DFT results

delta-Al3Ni2 (11-20) surface (#164), film thickness 8.0 Å by r²SCAN → ⟨d_NN⟩ 2.397 Å, slab thickness d between the centres of the outermost atoms 6.089 Å, min. internuclear distance 2.357 Å
Ni4 Si1 (110) surface (#87), film thickness 3.8 Å by r2SCAN+rVV10 → surface energy γ 3.01 J m⁻²